- CuSn [P21/m]: SevenNet-l3i5 (machine-learned potential) E_f 0.05 eV atom⁻¹
- Ti2ZrMoN4 [P-6m2]: PBEsol lowest zone-center optical phonon frequency (negative if imaginary) 120.7 cm^-1
- HfMo₃Nb₂ [P4/mmm, tetragonal]: PBEsol (remark: without LO-TO splitting) highest phonon wavenumber at q = 0 (without LO–TO splitting) 244 cm^-1
- GePb₃Se₄ [P4/mmm, tetragonal]: HISS average volume per atom 27.6 Å³ per atom
- CuH₂N [P4̄2₁m, tetragonal]: r²SCAN+D3(BJ) (remark: doubtful) cell length c 4.867 angstrom
- Ag₃FPo [Pm3̄m, cubic]: r²SCAN lattice constant a 4.690 angstrom, mass per unit volume 8.877 g cm⁻³, nearest-neighbor distance averaged over all atoms 2.539 angstrom, mean Ag–neighbor distance (2 nearest neighbors) 2.345 angstrom
- Li2PtO3 [C2/m], at 10 GPa: r²SCAN static k value 12.8
- BaPt₂ [Fd3̄m, cubic]: r²SCAN D(E) averaged from about 0.2 eV below to about 0.2 eV above E_F 0.506 states/eV per atom, unscreened plasma energy averaged over polarisation directions 3.374 eV, bulk resistivity × MFP, directional mean 20.57 10⁻¹⁶ Ω m²
- V2Ni5Pd [I4/mmm]: PET-OMat-S (machine-learned potential) E_f -0.15 eV atom⁻¹
- CoGe₂PdSi₂ [R3̄m, rhombohedral]: PET-OMat-S (machine-learned potential) incompressibility 118 GPa
- IrIn2 [P-62m]: rev-vdW-DF2 average volume per atom 19.6 Å³ per atom
- CGe₄Sn [I4̄m2, tetragonal], P = 3 GPa: HSE06 computed electronic band gap 0.00 eV